Task: estimate the DFT (r2SCAN) result for a neutral missing phosphorus atom (v_P) in ScBa₂P₂ (No. 15) (supercell of 30 atoms).
Answer: density of states within about 0.4 eV of the Fermi level 0.688 states/eV per atom

Task: estimate the DFT (r2SCAN) result for a copper dopant on a silver site (Cu_Ag) in Al₅AgCo₄ (No. 123) (on 1 of 4 sublattice sites) (remark: doubtful).
Answer: density of states within about 0.4 eV of the Fermi level 0.309 states/eV per atom, spin polarisation near the Fermi level 22.00 %, net spin moment of the cell 2.985 μB and largest spin moment on one atom 0.726 μB

Task: estimate the DFT-PBEsol result for Ta₆SbAs₈P₃ (No. 8) (dopants on mutually distant sites).
Answer: density of states within about 0.4 eV of the Fermi level 0.157 states/eV per atom

Q: What does DFT-PBEsol give for Sn₃InNi₂ (No. 132)?
A: The density of states within about 0.4 eV of the Fermi level is 0.365 states/eV per atom.